First-principles data

Ge1 O9 V3 (Cc) by r²SCAN+U -> mass per unit volume 3.24 g/cm3, energy relative to competing phases 56 meV atom⁻¹
Ga2 Ir3 S2 (R-3m) by r²SCAN+rVV10 -> compression modulus 155 GPa
Al16 Sb15 Te1 (I-43m) by r2SCAN -> average volume per atom 29.5 Å^3/atom
Al2 B2 O7 Sr1 (R32) by r2SCAN -> static relative permittivity 5.3
SrCaTa2Nb2O12 (P-3) by r²SCANh (remark: without LO-TO splitting) -> maximum zone-center phonon frequency (no LO-TO splitting) 798 cm⁻¹
Au1 Na1 O2 (I4_1/amd) by HSE06 -> theoretical lowest direct bandgap 3.07 eV
Al1 In1 O3 (P6_3/mmc) by r2SCAN -> total magnetic moment per atom 0.00 μB/atom
Be1 O4 Rh2 (Fd-3m) by r2SCAN -> ε_∞ (r2SCAN) 6.96
Cl1 F2 Ga1 (Imma), no spin by r²SCAN+rVV10 -> mass per unit volume 4.14 g/cm3, energy of cohesion 3.81 eV per atom
Mg4 Ni1 Si1 (Cmce) by r2SCAN -> total magnetic moment per atom 0.00 μB/atom
Ca2YSi5 (Amm2) by r²SCAN+rVV10 -> hyperbolic window width ΔE 0.00 eV, chroma in the L*a*b* color space 3, CIELAB lightness 76, a* -1, yellowness (b*) 2, minimum principal-axis plasma energy ħω_p,min 2.31 eV
Be2 C3 Ti2(0001) surface (P-3m1) by r2SCAN -> WF 3.69 eV
Cu8GeTeS5 (Pmn21), (010) surface by r2SCAN -> surface energy σ 0.17 J m-2
CuCr2Te4 (Fd-3m) by PBEsol -> phonon-limited electrical resistivity at 300 K in the lowest-resistivity direction 59.05 micro-ohm cm, average phonon-limited current spin polarization -69 %, magnitude of the average transport spin polarization (electron–phonon scattering only) 69 %, maximum spin polarization of the phonon-limited current over all directions 69 %
Bi2 O6 W1 (Aea2) by HSE06 -> theoretical band gap 3.55 eV
Bi3 In4 Sb1 (P4mm) by r²SCAN+rVV10 -> compression modulus 36 GPa
Ba3 Ir2 O9 (P6_3/mmc) by HSE06 -> theoretical band gap 2.15 eV
Au1 Ir1 S2 (R-3m), temperature: 300 by HSE06 -> lattice thermal conductivity along the c axis at 300 K (BTE, HSE06) 51.92 W/mK
Au1 Cs1 Hf1 S3 (Cmcm) by HSEsol -> theoretical lowest direct bandgap 1.46 eV, theoretical fundamental gap including spin–orbit effects 1.45 eV, mass per unit volume 6.88 g/cm3, energy relative to competing phases 66 meV atom⁻¹
F5 O1 P1 Si1 (P2_1/m) by r²SCAN+rVV10 -> average volume per atom 15.6 Å^3/atom
Cu3 Ga2 O6 V1 (C2/m) by r²SCAN+U -> elastic shear modulus 56 GPa, elastic modulus 151 GPa
15R-ZnS (R3m), temperature: 300 by HSE06 -> maximum directional lattice thermal conductivity κ_lat at T = 300 K (BTE with HSE06 force constants) 30.06 W/mK, orientation-averaged phonon thermal conductivity at 300 K excluding phonon-isotope scattering (BTE with the HSE06 hybrid functional) 32.65 W/mK, relative contribution of four-phonon processes to the scattering of heat-carrying modes at 300 K, from the Boltzmann transport equation with HSE06 18.1 %, phonon mean-free-path at a normalised accumulated thermal conductivity of 0.5 at 300 K (Peierls–Boltzmann equation, HSE06) 333.1 nm, κ_ph(300 K) along a from HSE06 Boltzmann transport calculations 30.06 W/mK, phononic thermal conductivity κ_ph parallel to the crystallographic b axis at 300 K from the BTE at the HSE06 level 30.06 W/mK; vs experiment: ZnS (wurtzite, P63mc): thermal conductivity = 27 W/(m K) (in the basal plane)
Ti3Nb4WC8 (R-3m) by r2SCAN -> mass per unit volume 7.71 g/cm3, energy of cohesion 7.50 eV per atom, D(E_F) 0.316 per eV per atom
Tc2 Ti1 V1 (P4/mmm) by r2SCAN -> r2SCAN London penetration depth λ_L in the clean limit, including any SOC correction 38 nm, ξ_clean (r²SCAN, incl. spin-orbit coupling correction, if any) 926 nm, electron–phonon coupling constant times mean square phonon energy (r2SCAN, including any spin–orbit correction) 294 meV², logarithmic average phonon frequency ω_log 24.7 meV
Ge1 Pd1 Te1(201) surface (P2_13) by r²SCAN+rVV10 -> surface energy σ 0.90 J m-2
Mg4Ti2O5N (P-3m1) by r2SCAN -> formation energy per atom -2.76 eV per atom
Bi4 Pb5 Se2 Sn2 Te11 (P-1), temperature: 600, bands: hse06, doping: 19 by Boltzmann transport at a constant relaxation time (r²SCAN's bands fitted to HSE06's, with spin-orbit coupling) -> Seebeck coefficient at 600 K and an electron concentration of 10¹⁹ cm⁻³ in the constant relaxation time approximation -318 μV K⁻¹, transport effective mass at an electron density of 10¹⁹ cm⁻³ and 600 K 0.29 m_0, n-type complexity factor N_v*K* at 600 K and n = 10¹⁹ cm⁻³ 4.9, power factor S²σ at optimal electron doping at 600 K for a relaxation time of 10 fs 29.7 μW/(cm K²), best-axis power factor S²σ at optimal electron doping at 600 K for a relaxation time of 10 fs 34.1 μW/(cm K²), n-type PF_best/PF_worst at 600 K and the optimal doping for the best axis 1.6
CoBO3 (R-3c) by HSE06 -> theoretical band gap 3.29 eV
Co1 La1 S1 (F-43m) by r2SCAN -> average volume per atom 19.0 Å^3/atom
Sb1 Te2 Tl1 (P2_1/c), temperature: 300 by Boltzmann equation in r²SCAN+rVV10 -> direction-averaged lattice thermal conductivity κ_L at 300 K from dispersion-corrected r2SCAN 0.42 W/mK, lowest principal lattice thermal conductivity at 300 K from the phonon Boltzmann equation with r2SCAN force constants 0.27 W/mK, max-to-min anisotropy ratio of the phonon thermal conductivity at 300 K from r²SCAN BTE calculations 2.10, average relative linewidth ⟨Γ/ω⟩ at 300 K from the r2SCAN phonon Boltzmann equation 6.23 %, relative coherence contribution to the lattice thermal conductivity at 300 K (BTE, r2SCAN) 32.45 %; vs experiment: Sb1 Te2 Tl1 (α-NaFeO2 type, R-3m): thermal conductivity = 0.6 W/(m K) (lattice part)
O6 Ru1 Ti1 Y1 (P2_1/c) by a learned potential, harmonic, on a structure that the potential relaxed and DFT didn't -> lowest Γ-point optical phonon frequency from a machine-learned potential (negative if imaginary) 71 cm⁻¹, highest Γ-point phonon frequency without LO-TO splitting (machine-learning potential) 818 cm⁻¹, minimum phonon frequency over cell-doubling q-points with a machine-learned interatomic potential (negative values denote imaginary frequencies) 52 cm⁻¹, most negative phonon frequency (MLIP, 0 if no imaginary modes) 0 cm⁻¹, phonon ω_max (MLIP) 825 cm⁻¹, average phonon frequency from a machine-learning interatomic potential 382 cm⁻¹
Ga1 N4 P1 Si1 (Cc) by HSE06 -> theoretical lowest direct bandgap 5.79 eV